formula, space group, system, method, remark, K0 [GPa], expt.
Rh3TaB, Pm-3m, using the HfRh3B cell parameters, PET-MAD-S 1.6 (machine-learned potential), -, 204, -
Al4HfC5, R-3m, -, SevenNet-l3i5 (machine-learned potential), -, 182, -
CrMn7, I4/mmm, -, DFT (r2SCAN), doubtful, 122, -
Ga2Al4As3Sb3, P3m1, -, DFT (PBEsol), -, 59, -
HgLi2SiS3Se, Cc, -, PET-OMat-S (machine-learned potential), -, 37, -
KGaS2, C2, -, PET-MAD-S 1.6 (machine-learned potential), -, 17, -
MnFe7, Pmmm, -, PET-OMat-S (machine-learned potential), -, 147, -
AlPd5, Pmmn, -, DFT (PBEsol), -, 197, -
AlCd2AgSe4, Cm, -, PET-OMat-S (machine-learned potential), -, 44, -
CO2, P42/mnm, at 4 GPa, DFT-LDA, -, 39, "CO2 (Pa-3) at ambient pressure: bulk modulus = 6.35 GPa (150 K, adiabatic)"
Ni4Y3Ge4, Immm, -, DFT (PBEsol), -, 127, -
Cs2ThI6, Fm-3m, -, DFT (PBEsol), -, 10, -
Rh3Zn2Bi, P-3m1, -, PET-OMAD-S (machine-learned potential), -, 163, -
WPtNi2Ge2, P4mm, -, PET-OMat-S (machine-learned potential), -, 190, -
Ga5FeLa, P4/mmm, -, PET-OMat-S (machine-learned potential), not the ground state, 73, -
Ru2Ni2Ti2ZrHf, P-4m2, -, hybrid DFT (HSE06), -, 185, -
CoTiF6, Fm-3m, -, DFT (PBEsol), -, 99, -
La2PdPtGa4Al8, I4/mmm, -, DFT (PBEsol), -, 98, -
HfRh3B, Pm-3m, -, DFT (r2SCAN), -, 244, -
TaV2TiSi4, Pmm2, -, PET-OMAD-S (machine-learned potential), doubtful: it relaxed to a cell whose proportions differ from the given one's by over 8%, 167, -
Ni4PtPd2Fe, Pmmm, using the FeCo2PtNi4 cell parameters, DFT (PBEsol), -, 347, -
SnAlPt2Ca, P4/nmm, -, DFT (PBEsol), -, 105, -
Al3CoNi2, P4/mmm, -, MACE-MPA-0 (machine-learned potential), -, 176, -
AlPt2Ti, P4/mmm, -, EAM (force field), doubtful: it relaxed to a cell whose proportions differ from the given one's by over 8%, 180, -
KSeO4, P-1, -, MACE-MPA-0+D3(BJ) (machine-learned potential), -, 22, -
La3GdO, P4/mmm, -, MACE-MPA-0 (machine-learned potential), -, 50, -
MnNbGaC, P-6m2, -, DFT (PBEsol), -, 188, -
Mn2C, P63/mmc, using the Mn2N cell parameters, hybrid DFT (HSE06), -, 361, -
InZnTi, P63/mmc, -, DFT (r2SCAN), -, 105, -
RbHSe, P21/m, -, BEEF-vdW, -, 10, -
Pb7Nb10, P-31m, -, PET-MAD-S 1.6 (machine-learned potential), -, 111, -
PdPtFe6, P-6m2, -, MACE-MPA-0 (machine-learned potential), -, 142, -